MnP-type CrP (space group Pnma), (001) surface, 5.9 Å film
functional: DFT-LDA
remark: doubtful: it includes the strain energy of another functional's geometry
γ_surf: 2.92 J/m2

TiP-type ZrAs(11-20) (space group P63/mmc), 9.5 Å slab
functional: GGA-PBEsol
E_vac − EF: 3.97 eV

Fe3Sn (space group Fm-3m), point defect Pb_Sn, substituted fraction x = 1/8
functional: DFT-LDA
DOS within ~0.4 eV of EF: 0.939 states/eV per atom
spin polarization P close to the Fermi level: -32.27 %
total spin moment per cell: 47.51 μB
highest spin moment of any atom: 2.498 μB

Au3Cu (space group Cmmm), point defect Pt_Cu, 25% Pt doping
functional: GGA-PBEsol
DOS within ~0.4 eV of EF: 0.305 states/eV per atom

ZnCd3S2Se2 (space group Pm)
functional: GGA-PBE
ω_max(Γ) of the simulation cell: 261.5 cm^-1
mixing enthalpy with respect to R3m Zn2SSe and R3m Cd2SSe: 27.12 meV/atom

RuIrO4 (space group P-421m), neutral O vacancy (next to 1 Ir and 2 Ru), 24-atom cell
functional: r2SCAN meta-GGA
mean outward relaxation of the nearest neighbours around the defect: -0.082 Å
largest displacement of a host atom: 0.109 Å

BaTiS2O (space group P4/mmm)
functional: r2SCAN meta-GGA
crystallographic density Dx: 4.576 g/cm^3
mean NN distance: 2.401 Å
average nearest-neighbor distance around O (CN = 2): 1.927 Å
average nearest-neighbor distance around S (CN = 2): 2.499 Å

RuIrZnSn (space group P4mm)
functional: PET-MAD-S 1.6 (machine-learned potential)
bulk modulus B0: 192 GPa

W2Mo2Se5Te3 (space group P3m1), neutral point defect Cu_i, supercell size: 36 atoms
functional: rev-vdW-DF2
largest displacement of a host atom: 0.179 Å

MoWO6 (space group P4mm), vanadium replacing Mo, substituted fraction x = 1/4
functional: PW91
remark: doubtful
total spin moment per cell: 0.048 μB
highest spin moment of any atom: 0.004 μB

Al2TeSe (space group R3m)
functional: HSE06@PBE
theoretical Eg (direct): 2.006 eV

Ag9Ga2Sn (space group P-3m1)
functional: DFT-LDA
DOS within ~0.4 eV of EF: 0.316 states/eV per atom

Sc4InN5(010) (space group Immm), 6.8 Å slab
functional: r2SCAN meta-GGA
ionization potential (IP): 3.92 eV

MnFeTe2 (space group P-3m1), (10-10) surface, 10.8 Å film
functional: GGA-PBE
E_vac − EF: 4.61 eV

TiTaAl2 (space group C2/m)
functional: DFT-LDA
a: 11.75 Å
lattice constant b: 3.929 Å
length of lattice vector c: 8.999 Å

GeSiO4(010) (space group Cmmm), 9.2 Å slab
functional: GGA-PBEsol
γ_surf: 1.22 J/m2